DFT results

(100)-oriented Cd4ZnSeTe4 surface (I-4m2), 9.0 Å film / hybrid DFT (HSE06) / theoretical VBM–CBM gap 2.12 eV
Hf2WPt (Cmmm) / SCAN / theoretical VBM–CBM gap 0.00 eV